Computed values

## SrMg2Si2 (I4/mmm)
r²SCAN results
permittivity at 633 nm (ε1): 12
permittivity at 633 nm (ε2): 17

## AgAu5Sn6 (C2/m)
r²SCAN results
permittivity at 633 nm (ε1): -24
permittivity at 633 nm (ε2): 15

## SrCrC (P4/nmm)
r2SCAN+rVV10 results
permittivity at 633 nm (ε1): 0.34
permittivity at 633 nm (ε2): 9.3

## Pd5Cu2Bi (I4/mmm)
r²SCAN results
permittivity at 633 nm (ε1): -7.7
permittivity at 633 nm (ε2): 25

## SrPt4Bi (F-43m)
r²SCAN results
permittivity at 633 nm (ε1): -5.5
permittivity at 633 nm (ε2): 18

## Pt14CuGe (Cmmm)
r²SCAN results
permittivity at 633 nm (ε1): -19
permittivity at 633 nm (ε2): 19

## CaLa3Pd12 (P4/mmm)
r²SCAN results
permittivity at 633 nm (ε1): 17
permittivity at 633 nm (ε2): 17

## TiOsSi (Ima2)
r²SCAN results
permittivity at 633 nm (ε1): 16
permittivity at 633 nm (ε2): 27

## Sr3Pd2Ge3 (Cmcm)
r²SCAN results
permittivity at 633 nm (ε1): -1.9
permittivity at 633 nm (ε2): 11

## Sn2Se3 (P-3m1)
r2SCAN+rVV10 results
permittivity at 633 nm (ε1): 11
permittivity at 633 nm (ε2): 3.7

## BaPt3Ge2 (C2/m)
r²SCAN results
permittivity at 633 nm (ε1): -4.7
permittivity at 633 nm (ε2): 13

## LaSc2Au4Al (R-3m)
r²SCAN results
permittivity at 633 nm (ε1): -9.3
permittivity at 633 nm (ε2): 13

## Hf6IrSn2 (P-62m)
r²SCAN results
permittivity at 633 nm (ε1): 2.3
permittivity at 633 nm (ε2): 20

## Cs2AuZnO (P21/m)
r2SCAN+rVV10 results
permittivity at 633 nm (ε1): 4.6
permittivity at 633 nm (ε2): 1.4

## VCoAl5 (P4/mmm)
r²SCAN results
permittivity at 633 nm (ε1): 1.9
permittivity at 633 nm (ε2): 20

## ZrIr7 (Fm-3m)
r²SCAN results
permittivity at 633 nm (ε1): -13
permittivity at 633 nm (ε2): 31

## YZr2Al6 (P6/mmm)
r²SCAN results
permittivity at 633 nm (ε1): 5.8
permittivity at 633 nm (ε2): 19

## LaSc2MgPd4 (R-3m)
r²SCAN results
permittivity at 633 nm (ε1): -7.4
permittivity at 633 nm (ε2): 7.8

## LaIr2SnP (P4/nmm)
r²SCAN results
permittivity at 633 nm (ε1): 3.9
permittivity at 633 nm (ε2): 13

## Hf2CoAl3 (P63/mmc)
r²SCAN results
permittivity at 633 nm (ε1): 6.4
permittivity at 633 nm (ε2): 22

## Ni5GeB2 (I4/mcm)
r²SCAN results
permittivity at 633 nm (ε1): -5.1
permittivity at 633 nm (ε2): 18

## PdPtAu4 (Amm2)
r²SCAN results
permittivity at 633 nm (ε1): -8.0
permittivity at 633 nm (ε2): 15

## Y3BS2 (Fddd)
r²SCAN results
permittivity at 633 nm (ε1): 2.2
permittivity at 633 nm (ε2): 7.9

## Sc3ZnN (Pm-3m)
r²SCAN results
permittivity at 633 nm (ε1): 13
permittivity at 633 nm (ε2): 20